Simulation summary

Compound; Space group; Case; Theory; Remark; Engineering tensile strain at peak stress [%]
Rh; Fm-3m; in tension along [211], other stresses relaxed; DFT-PBEsol; "not checked against measurements; in r2SCAN an instability sets in before the peak"; 15
orthorhombic nickel trialuminide (NiAl₃); Pnma; cementite structure with lattice parameters c < a < b, uniaxial tensile stress in the [001] direction, transverse stresses relaxed; DFT (r2SCAN); not checked against measurements; 15
hexagonal titanium disilicide (TiSi₂); P6₂22; C40, tension ∥ [0001], all other σij = 0; DFT (r2SCAN); "not checked against measurements; in r2SCAN an instability sets in before the peak"; 20
cubic barium zirconium oxide (BaZrO₃); Pm-3m; cubic perovskite, ideal tensile test along [111], cell free to relax under zero stress in the other components; DFT (r2SCAN); "not checked against measurements; in r2SCAN an instability sets in before the peak"; 52.5